Computed values

GGA-PBEsol predicts that AlSnN₂H (space group P6̄m2) has a calculated largest gap near EF of 0.266 eV and a calculated highest occupied to lowest unoccupied eigenvalue gap of 0.266 eV.
GGA-PBE predicts that the thortveitite-type Y₂Si₂O₇(110) surface (10.8 Å film) has an average nearest-neighbour interatomic distance of 1.748 Å, a film thickness measured between the outermost atomic centers of 9.696 Å and a minimum atomic pair distance r_min of 1.627 Å.